Computed values

* 3C-Ag: GFN1-xTB (tight binding) isotropic aggregate V_P 3.931 km/s, polycrystalline shear wave velocity 1.618 km/s, Debye temperature Θ_D from the average sound velocity 204.6 K; vs expt.: longitudinal speed of sound 3.6 km/s (approximate), transverse speed of sound 1.6 km/s (isotropic), Debye temperature 214 K (from elastic constants)